Calculated properties

Pb₃S₂Se(0 1 0) slab in No. 15, 12.7 Å film
functional: sX-LDA
EA: 3.69 eV